Q: What does r2SCAN with HSE06 band edges give for La vacancy in LaRhO3 (space group Pnma) (in the growth that favours it most)?
A: The E$_{form}$ at the VBM (q = -3) is 5.46 eV.